DFT results

[transition-state theory on r²SCAN+rVV10] clean TiN (100) facet, reaction Mo(CO)6 → Mo(CO)5* + CO* at a full inhibitor layer of acetylacetone (enol) (bound by Hacac → C5H7O2* + ½ H2; 3.4 per nm²), less one molecule per cell,, lateral cell area 1.78 nm², under 10 Pa of gas (remark: not checked against measurements; the top may be a constrained point on the way into the layer; with estimated vibrations): Arrhenius activation energy at 250 °C, relative to the adsorbed state = 0.15 eV, log10 of the pre-exponential factor for the reaction from the adsorbed state in s⁻¹ at 250 °C = 10.6, log10 of the forward rate constant from the adsorbed state (s⁻¹) at 250 °C = 9.2, log10 of the reverse rate constant in s⁻¹ at 250 °C = 11.7, log10 of the forward rate per site in s⁻¹ at 250 °C, ignoring the reverse reaction = -0.1